an O vacancy near the interface of amorphous Al2O3 on amorphous InGaZn4O7, 3.9 Å into the amorphous Al2O3 from interface 2, at a site bonded to 4 Al by HISS (remark: one site in one model; one charge is only metastable; the same calculation in HSE06 missed its lab check) -> transition level above valence band of amorphous InGaZn4O7 (+1/0) 4.26 eV
O-deficient site (V_O) with added N close to the a-HfO2/a-InGaZn4O7 interface, 0.9 Å deep in a-InGaZn4O7, measured from interface 2 by HSE06 (remark: one site in one model; a metastable level; the glass itself may hold the carrier; this method missed its lab check) -> transition level above valence band of amorphous InGaZn4O7 (0/-1) 1.53 eV